Simulation summary

[ωB97M-V/SMD//B3LYP-D4] first transition state in the aqueous cleavage of the Si-O bond of Si(OH)2F-OSiH3 (a cluster model of SiO2) by NH2OH (by its O), 3 further explicit waters, etchant at 1 mol/L, associative path; at this point: Si-O forms: Si-O WBO (bond to leaving group) = 0.71, IAO net charge q(Si) of the central atom = 1.97 e, leaving O atom charge (IAO) = -1.03 e, Wiberg bond order (WBO) of the forming silicon–oxygen bond = 0.11